DFT results

Task: estimate the MACE-MPA-0+D3(BJ) (machine-learned potential) result for Ca4Al3GaO10 (Cm).
Answer: transverse speed of sound in a polycrystal 4.569 km/s and elastic Debye temperature 670.4 K

Task: estimate the PBEsol result for Si11Ge (C2, #5).
Answer: transverse speed of sound in a polycrystal 4.496 km/s and elastic Debye temperature 562.4 K

Q: What does MACE-MPA-0 (machine-learned potential) give for Zn4AlIn3N4O4 (P1)?
A: The transverse speed of sound in a polycrystal is 2.806 km/s and the elastic Debye temperature is 392.9 K.

Q: What does PET-OMat-S (machine-learned potential) give for NbVAs2Te2 (C2/c, #15)?
A: The transverse speed of sound in a polycrystal is 2.806 km/s and the elastic Debye temperature is 338.9 K.

Q: What does PET-OMat-S (machine-learned potential) give for ordered Ca2Au3InAl0.5Ga3.5 (I-42m, #121)?
A: The transverse speed of sound in a polycrystal is 1.447 km/s and the elastic Debye temperature is 175.1 K.

Task: estimate the PET-OMat-S (machine-learned potential) result for Hf4ZrSc3Al12 (P1).
Answer: transverse speed of sound in a polycrystal 3.277 km/s and elastic Debye temperature 407.7 K

Task: estimate the PBEsol result for Y4BS3 (Cmmm, #65).
Answer: transverse speed of sound in a polycrystal 3.631 km/s and elastic Debye temperature 440.2 K

Q: What does PBEsol give for Nb4B7C (P-6m2, #187)?
A: The transverse speed of sound in a polycrystal is 5.581 km/s and the elastic Debye temperature is 866.0 K.

Q: What does MACE-MPA-0 (machine-learned potential) give for Ca3Pt3Ni2PdGe6 (F222, #22)?
A: The transverse speed of sound in a polycrystal is 1.773 km/s and the elastic Debye temperature is 225.4 K.

Task: estimate the SevenNet-l3i5 (machine-learned potential) result for ordered Mg0.25Zn0.75Se0.125S0.375Te0.5 (Fmm2, #42).
Answer: transverse speed of sound in a polycrystal 2.097 km/s and elastic Debye temperature 236.1 K

Q: What does PET-OMat-S (machine-learned potential) give for Pd4Ni2Pt3 (Fmm2, #42)?
A: The transverse speed of sound in a polycrystal is 2.026 km/s and the elastic Debye temperature is 278.6 K.

Task: estimate the PET-OMat-S (machine-learned potential) result for Ba4Zn6TlGaSn8 (I-42m, #121).
Answer: transverse speed of sound in a polycrystal 1.612 km/s and elastic Debye temperature 177.7 K

Q: What does EAM (force field) give for TaTi2Fe (Ama2, #40) (remark: doubtful: it relaxed to a cell whose proportions differ from the given one's by over 8%)?
A: The transverse speed of sound in a polycrystal is 2.299 km/s and the elastic Debye temperature is 303.6 K.

Task: estimate the PET-OMat-S (machine-learned potential) result for FeCoPt3Ni4 (Cm).
Answer: transverse speed of sound in a polycrystal 2.542 km/s and elastic Debye temperature 358.9 K

Q: What does PET-MAD-S 1.6 (machine-learned potential) give for Cu3AgHg2Sn2Te8 (C2)?
A: The transverse speed of sound in a polycrystal is 1.586 km/s and the elastic Debye temperature is 168.2 K.

Task: estimate the PET-OMat-S (machine-learned potential) result for Co3CuNi (Cm, #8).
Answer: transverse speed of sound in a polycrystal 2.997 km/s and elastic Debye temperature 448.2 K

Q: What does PBEsol give for MgLi2SiSeS3 (Cm, #8)?
A: The transverse speed of sound in a polycrystal is 2.675 km/s and the elastic Debye temperature is 326.1 K.

Task: estimate the PET-MAD-S 1.6 (machine-learned potential) result for ordered Al0.5Ga1.5Se3 (Cm, #8).
Answer: transverse speed of sound in a polycrystal 2.072 km/s and elastic Debye temperature 225.5 K

Q: What does r2SCAN give for Pd4Ag2Hg (Immm)?
A: The transverse speed of sound in a polycrystal is 1.829 km/s and the elastic Debye temperature is 242.2 K.

Task: estimate the PET-MAD-S 1.6 (machine-learned potential) result for ordered BaAl0.5Ga1.5Se4 (Pm, #6).
Answer: transverse speed of sound in a polycrystal 1.941 km/s and elastic Debye temperature 208.2 K

Task: estimate the r2SCAN result for MnIr3 (P63/mmc, #194) (remark: not the ground state).
Answer: transverse speed of sound in a polycrystal 2.543 km/s and elastic Debye temperature 351.3 K

Q: What does PBEsol give for MgZnHg2STe3 (Amm2)?
A: The transverse speed of sound in a polycrystal is 1.500 km/s and the elastic Debye temperature is 161.6 K.

Q: What does SevenNet-0 (machine-learned potential) give for Sc6Ir3RhSn2 (I4mm)?
A: The transverse speed of sound in a polycrystal is 1.715 km/s and the elastic Debye temperature is 216.4 K.

Task: estimate the MACE-MPA-0 (machine-learned potential) result for ThPbI2Br4 (Cc).
Answer: transverse speed of sound in a polycrystal 1.065 km/s and elastic Debye temperature 101.0 K

Q: What does PBEsol give for Ca2MgS3 (Immm, #71)?
A: The transverse speed of sound in a polycrystal is 3.998 km/s and the elastic Debye temperature is 479.9 K.

Q: What does PBEsol give for Ga4BNP4 (Cm, #8)?
A: The transverse speed of sound in a polycrystal is 3.879 km/s and the elastic Debye temperature is 505.5 K.

Task: estimate the PET-OMat-S (machine-learned potential) result for Ti3Rh3Pt3Cu2Pd (P-1, #2).
Answer: transverse speed of sound in a polycrystal 2.851 km/s and elastic Debye temperature 389.5 K

Q: What does PET-OMat-S (machine-learned potential) give for CaAg2SnGe (Cmcm)?
A: The transverse speed of sound in a polycrystal is 1.582 km/s and the elastic Debye temperature is 186.1 K.

Task: estimate the SevenNet-l3i5 (machine-learned potential) result for Ta3NbSi3 (Cmcm, #63).
Answer: transverse speed of sound in a polycrystal 1.961 km/s and elastic Debye temperature 262.2 K

Q: What does PET-OMAD-S (machine-learned potential) give for ScTi3AsP (Amm2, #38)?
A: The transverse speed of sound in a polycrystal is 3.546 km/s and the elastic Debye temperature is 468.9 K.

Task: estimate the PET-OMat-S (machine-learned potential) result for Sc10Bi5Sb3Te2 (Amm2, #38).
Answer: transverse speed of sound in a polycrystal 2.114 km/s and elastic Debye temperature 235.3 K

Q: What does r2SCAN give for ordered Mg2Si0.5Ge0.5O4 (P3m1, #156)?
A: The transverse speed of sound in a polycrystal is 4.399 km/s and the elastic Debye temperature is 660.4 K.